Simulation summary

When La3Tl3SeS2Te3 (Cm, #8) is calculated with r²SCAN (remark: doubtful), the electron effective mass m* is 1.08 m_0.

We ran TM on CsLiMgS2 (I-4m2, #119) and found that its electron effective mass m* is 0.46 m_0.